We ran transition-state theory on r2SCAN+rVV10 on the reaction B-C + H2O → B-OH + H-C of one molecule with one B-C bond in amorphous Si28B24N54C8H10 cell representing SiBCN with 8 at.% H (one 1.59 Å B-C bond singled out for a low TS, attacked B center bearing 2 N and 1 C, outgoing C attached to 3 B and 1 Si with its other bonds 99°, 116° and 126° from the one that breaks) (remark: not checked against measurements; the glass is a bond-switching model; this glass's gap and easiest reactions may be those of defects; no tunnelling or back reaction) and found that its log10 of the rate constant in s⁻¹ from the pre-reaction complex at 400 °C is 6.8, its log10(r/s⁻¹) for the per-bond rate r at 400 °C and an equilibrium gas pressure of 1 bar is 5.6, its log10 of the rate constant in s⁻¹ from the pre-reaction complex at 900 °C is 9.7 and its log10(r/s⁻¹) for the per-bond rate r at 900 °C and an equilibrium gas pressure of 1 bar is 5.3.
When an O atom (bonded to 2 Ga and 1 Zn; 3.43 Å from the defect) at an O vacancy holding one H (charge -1; as H on metal; the missing O was bonded to 3 Ga; nearest metals Ga at 1.9 Å, Ga at 1.9 Å, Ga at 2.3 Å, Zn at 3.2 Å and Ga at 3.3 Å) in amorphous gallium zinc oxide with an atomic Ga:Zn ratio of 2:1 is calculated with r2SCAN (remark: such values missed their lab check; a learned potential made the glass; metals trap two of the electrons, and in HSE06 such forms are almost never as stable as charge +1), the ¹⁷O QCC (C_Q) is 6.10 MHz and the η_Q is 0.27.
We ran r2SCAN on r2SCAN+rVV10 geometries on a surface O atom (bonded to Si, and to Al of the adsorbate; 0.4 Å below the adsorbate-free surface's top heavy atom) beside the adsorbed product of the step O-AlCl2* + H2O → O-AlCl(OH)* + HCl (earlier: AlCl3 monomer binds at O-H and loses Cl as HCl) on (101) face of alpha-cristobalite SiO2 carrying 4.9 hydroxyls per square nanometre as single silanols (θ = 0.61 nm⁻²) (remark: the product may have lower forms) and found that its Bader charge on O in the ground state is -1.62 e and its net Bader charge of the core-ionized oxygen atom, core-hole charge included is -0.88 e.
When low-density non-crystalline InGaZnO4 (mass density 5.53 g/cm³) (pristine structure from quench run 6) is calculated with r2SCAN ΔSCF (remark: such values missed their lab check; a learned potential made the glass), the change in the mean O 1s − In 3d binding energy difference relative to crystalline In2O3 is 0.25 eV, the shift in the mean binding-energy separation (O 1s minus Ga 2p) with respect to crystalline β-Ga2O3 is -0.17 eV and the change in the mean O 1s − Zn 2p binding energy difference relative to crystalline ZnO is -0.12 eV.